[DFT (r2SCAN)] Nb2ON2F (C2/m, #12): energy width of the hyperbolic regime = 1.02 eV, C*ab = 16, L* = 49, CIELAB a* = 14, CIELAB b* = -7, plasma energy (minimum over polarisation directions) = 0.75 eV
[DFT (r2SCAN)] Ni2LaSi2 (I4/mmm, #139): energy width of the hyperbolic regime = 0.00 eV, C*ab = 2, L* = 70, CIELAB a* = 1, CIELAB b* = 1, plasma energy (minimum over polarisation directions) = 4.37 eV
[DFT (r2SCAN)] NiCoSi4 (R-3m, #166): energy width of the hyperbolic regime = 0.00 eV, C*ab = 10, L* = 66, CIELAB a* = -3, CIELAB b* = -9, plasma energy (minimum over polarisation directions) = 5.73 eV
[DFT (r2SCAN)] Nb2Ta4Ba5CsO18 (P-6m2, #187): energy width of the hyperbolic regime = 0.22 eV, C*ab = 17, L* = 39, CIELAB a* = 16, CIELAB b* = 6, plasma energy (minimum over polarisation directions) = 0.46 eV
[DFT (r2SCAN)] Ir2RhNi2 (C2/m, #12): energy width of the hyperbolic regime = 0.00 eV, C*ab = 3, L* = 90, CIELAB a* = -1, CIELAB b* = 2, plasma energy (minimum over polarisation directions) = 3.50 eV
[DFT (r2SCAN)] Ag2Pd3Sr (P6/mmm, #191): energy width of the hyperbolic regime = 0.00 eV, C*ab = 2, L* = 79, CIELAB a* = 1, CIELAB b* = 2, plasma energy (minimum over polarisation directions) = 4.11 eV
[DFT (r2SCAN)] Al3Ni2Ge (Pn-3m, #224): energy width of the hyperbolic regime = 0.00 eV, C*ab = 7, L* = 75, CIELAB a* = -1, CIELAB b* = -7, plasma energy (minimum over polarisation directions) = 6.35 eV
[DFT (r2SCAN)] InPtNa2 (P63/mmc, #194): energy width of the hyperbolic regime = 0.00 eV, C*ab = 9, L* = 80, CIELAB a* = -2, CIELAB b* = 9, plasma energy (minimum over polarisation directions) = 4.37 eV